CuIn3Sb3 in Fmm2 by PET-OMat-S (machine-learned potential) (remark: doubtful: it relaxed to a cell whose proportions differ from the given one's by over 8%) => volume 25.2 Å3/atom